| Compound | Space group | Method | Remark | Result |
|---|---|---|---|---|
| Hf₂AlN | Immm | GGA-PBEsol | - | bulk modulus 155 GPa |
| Al₂PSb | R3m | WC | doubtful: it includes the strain energy of another functional's geometry | formation enthalpy -0.3 eV/atom |
| MgSc₂Ir | P4/mmm | HSE | - | average DOS within approximately ±0.2 eV of the Fermi level 0.366 states/eV per atom |
| Lu₂C₃N₆ | C2/m | TASK | - | calculated energy band gap 3.8 eV |